Computed values

SevenNet-l3i5 (machine-learned potential) gives Ba2SrRuSe6 (space group #87) (remark: doubtful: the cell is unstable against strain in DFT) an elastic stiffness coefficient c11 of 48.13 GPa, an elastic stiffness coefficient c12 of 54.95 GPa, an elastic stiffness coefficient c13 of 19.75 GPa, an elastic stiffness coefficient c33 of 74.95 GPa and an elastic stiffness coefficient c44 of 8.56 GPa.